Computed values

[r2SCAN ΔSCF] α-SnO (space group P4/nmm, no. 129), H interstitial next to K incorporated on the Sn sublattice (Hᵢ–K_Sn), charge 0, atom: O with 1 H at 0.98 Å, 3 Sn at 2.28 to 2.39 Å and 1 K at 2.79 Å, 1.0 Å from the defect (remark: such values missed their lab check): core-level O 1s binding-energy shift (relative to the perfect crystal) = 1.40 eV, initial-state part of the O 1s shift (relative to the perfect crystal) = 0.79 eV, final-state (screening) part of the O 1s shift (relative to the perfect crystal) = 0.61 eV
[BEEF-vdW + harmonic transition-state theory on rescaled rev-vdW-DF2 geometries and vibrations] inward diffusion of B at the W(110) surface, 1.8 B atoms/nm², from its most stable site on the surface to that up to 2.15 Å deep (remark: not checked against measurements; a lower route may have been missed): log10 of the rate constant in s⁻¹ (200 °C) = -15.4, log10 of the rate constant in s⁻¹ (300 °C) = -10.5, log10 of the rate constant in s⁻¹ (400 °C) = -7.0
[RPBE//r2SCAN+rVV10] HfF₄(100) slab with one more HfF₄ unit, reaction Hf(HCOO)3* + F* + HCOOH(g) → Hf(HCOO)4* + HF(g) at the added Hf atom (originally bonded to 6 F), 1.52 nm² cell (remark: not checked against measurements): reaction energy of the ligand's uptake = 1.07 eV
[r2SCAN+rVV10 on r2SCAN geometries] W interstitial in a-HfO₂, charge +1, Fermi level at mid-gap, mean over cells' lowest sites (remark: not checked against measurements; a learned potential made the glass; an electronic state is unsure; the glass settled further in some cells): solution energy (against bulk W) = 3.41 eV, solution energy (against a free W atom) = -4.94 eV
[r2SCAN] (448̄3) twin interface in WC-type TaN (remark: a lower structure may exist): shortest N-N distance = 2.64 Å, shortest N-Ta distance = 1.95 Å, shortest Ta-Ta distance = 2.78 Å
[optB88-vdW//rev-vdW-DF2] RuOF4 adsorbed on Ru(0001) precovered with 5.9 CH3 per nm², 1.02 nm² cell (remark: the same calculation in rev-vdW-DF2 missed its lab check on clean surfaces): adsorption energy (negative if bound) = -4.66 eV, change in adsorption energy from the clean surface (positive if weaker) = 0.03 eV
[LAK on r2SCAN geometries] amorphous oxide with a metal composition of In:Ga:Zn = 3:2:1, In atom (bonded to 6 O; 3.77 Å from the defect) at an O vacancy holding one H (charge -1; as H on metal; the missing O was bonded to 1 In, 1 Ga and 2 Zn; nearest metals Ga at 1.8 Å, Zn at 1.8 Å, In at 2.4 Å, Zn at 2.4 Å and Ga at 2.6 Å) (remark: such values missed their lab check, which had only other elements; a learned potential made the glass; it may ionize in a larger cell; metals trap two of the electrons, and in HSE06 such forms are almost never as stable as charge +1): quadrupole coupling C_Q of ¹¹⁵In = 252 MHz
[rev-vdW-DF2] splitting of AlH₃(N(CH₃)₃)* into AlH₃* and N(CH₃)₃* on the Rh(111) surface precovered with 9.9 F per nm², 1.01 nm² cell (remark: this method missed its lab check on clean surfaces' barriers; the clean surface was searched harder than the layer): energy of the transition state less that on the clean surface, both relative to the gas = 1.23 eV
[r2SCAN on HSE06 geometries] β-Ga₂O₃, S incorporated on the O sublattice next to N incorporated on the O sublattice (SO–NO), charge 0, spin 1/2, on the O site with 3 Ga at a mean 1.91 Å and the O site with 3 Ga at a mean 1.87 Å, about C1 symmetry, nucleus: Ga with 1 N at 1.94 Å and 5 O at 1.95 to 2.14 Å, 1.94 Å from the atom with the most spin (remark: this charge is never the stable one; the isotropic part lacks core polarization; in a test radical the isotropic part was over 25% off the all-electron value): isotropic ⁶⁹Ga hyperfine coupling a = -116 MHz, axial ⁶⁹Ga hyperfine coupling b (A∥ = a + 2b) = 1.87 MHz
[rev-vdW-DF2] SiHI₂* → SiHI* + I* on Co/Si-terminated CoSi₂(110) (remark: not checked against measurements): reaction energy (each species adsorbed separately) = -0.24 eV
[transition-state theory on RPBE//r2SCAN+rVV10] hydroxylated (101) surface of α-cristobalite SiO₂, 4.9 OH nm⁻², all single silanols, reaction Hf-O-H* + ZrCl4 → Hf-O-ZrCl3* + HCl (next cycle's ligand exchange; following O-H* + HfCl4 → O-HfCl3* + HCl and then O-HfCl3* + H2O → O-HfCl2(OH)* + HCl and then O-HfCl2(OH)* + H2O → O-HfCl(OH)2* + HCl and then O-HfCl(OH)2* + H2O → O-Hf(OH)3* + HCl; the grafted Hf is bonded to one O and one OH of the surface), 1.63 nm² cell (remark: r2SCAN+rVV10 missed its lab check on barriers; a lower path may exist): log10 of the rate constant of crossing the barrier in s⁻¹ (from the adsorbed state, 100 °C) = -1.3, log10 of the rate constant of crossing the barrier in s⁻¹ (from the adsorbed state, 200 °C) = 1.7, log10 of the rate constant of crossing the barrier in s⁻¹ (from the adsorbed state, 300 °C) = 3.6, log10 of the rate constant of crossing the barrier in s⁻¹ (from the adsorbed state, 400 °C) = 5.0
[r2SCAN on HSE06 geometries] 4H-SiC (space group P6₃mc, no. 186), interstitial C next to S incorporated on the C sublattice (Cᵢ–S_C), 4H polytype, charge +1, spin 1/2, on the hexagonal site of C, about C1 symmetry, nucleus: Si with 4 C at 1.73 to 1.89 Å, 1.73 Å from the atom with the most spin (remark: the isotropic part lacks core polarization): isotropic ²⁹Si hyperfine coupling a = 26.5 MHz, axial ²⁹Si hyperfine coupling b (A∥ = a + 2b) = 1.35 MHz
[HSE06 on r2SCAN geometries] amorphous oxide with a metal composition of In:Ga:Zn = 1:4:1, In atom (with a share of the trapped electrons; neighbours O at 2.07, 2.10, 2.11 and 2.21 Å; nearest metal Ga at 2.61 Å; 4.79 Å from the defect) at interstitial H (charge -1; as a hydroxyl; nearest metals Ga at 2.5 Å, Ga at 2.6 Å, In at 2.8 Å, Ga at 2.8 Å and Ga at 3.6 Å) (remark: such values missed their lab check, which had only other elements; a learned potential made the glass; metals trap two of the electrons, and in HSE06 such forms are almost never as stable as charge +1): quadrupole coupling C_Q of ¹¹⁵In = 269 MHz, field-gradient asymmetry η = 0.53
[RPBE on r2SCAN+rVV10 geometries] one Ti atom on a free-standing 1H-MoTe₂ sheet with an O impurity on one Te site of the upper surface (remark: the same calculation in r2SCAN+rVV10 missed its lab check; at its deepest site the atom has taken the place of one Mo, which it pushed off): binding energy (at its deepest site, against the free atom, positive if bound) = 4.71 eV, energy relative to an adatom on the pristine sheet (at its deepest site) = -3.27 eV
[rev-vdW-DF2//r2SCAN+rVV10] H2O2 adsorbed on bare monoclinic HfO2(001), coverage 0.95 per nm², reacted: split into O2H (on Hf) and H (on O), 1 O-H bond opened (remark: the surface is metastable, as it has a lower form; other products may be lower): reactive adsorption energy from the gas (negative if exothermic) = -2.89 eV
[G0W0@ωB97X-D3(BJ)//ωB97X-D3(BJ)] gaseous Ga(allyl)Me, name: (allyl)(methyl)gallium (remark: not checked against measurements): binding energy of occupied level 13 (counted from the highest, with levels of like energy grouped) = 21.6 eV, binding energy of occupied level 14 (counted from the highest, with levels of like energy grouped) = 22.0 eV, binding energy of occupied level 15 (counted from the highest, with levels of like energy grouped) = 25.1 eV, binding energy of occupied level 16 (counted from the highest, with levels of like energy grouped) = 25.3 eV, binding energy of occupied level 17 (counted from the highest, with levels of like energy grouped) = 25.6 eV